Simulation summary

orthorhombic Ga1 Si1 Sr2 (space group Amm2, orthorhombic) / r2SCAN / mass density 3.853 g/cm3 / mean nearest-neighbour distance 2.937 Å / unit-cell parameter a 4.229 Å / unit-cell edge length b 4.714 Å / c 11.80 Å / average distance from the Ga site to its 2 nearest neighbors 2.577 Å